DFT results

- TiMo$_3$S$_2$Te$_6$ (space group P3m1, no. 156), substitutional As on the Te site (As$_{\mathrm{Te}}$) (site 1 of 6), 1 in 24: HSE06 (remark: doubtful: it includes the strain energy of another functional's geometry) substitution energy E$_{sub}$ 0.72 eV
- Fe-Pt-Ni compound FePt$_3$Ni$_3$ (space group R3m, no. 160): PET-OMat-S (machine-learned potential) heat of formation -0.03 eV atom⁻¹
- Y-Ni-Ga-Al compound YNi$_4$Ga$_2$Al (space group R$\bar{3}$m, no. 166), (10$\bar{1}$0) facet, 3.5 Å film: HISS (remark: doubtful) DOS near E$_F$ (about ±0.2 eV) 0.326 states/eV per atom
- AlB2-type uranium diboride, substitutional Nb on the U site (Nb$_{\mathrm{U}}$), 1 in 12: PET-OMat-S (machine-learned potential) substitution energy E$_{sub}$ 0.62 eV